TASK predicts that a stack of SiO2 on Si(110) (model 2) (at interface 2) (remark: one small model of the interface; the same calculation in HSE06 missed its lab check) has a valence-band offset between Si and amorphous SiO2, positive when the Si VBM is higher of 3.55 eV and an E_CBM(a-SiO2) − E_CBM(Si) of 3.95 eV.